## tetragonal LiYO2 in I41/amd
r2SCAN results
enthalpy of formation: -3.15 eV/atom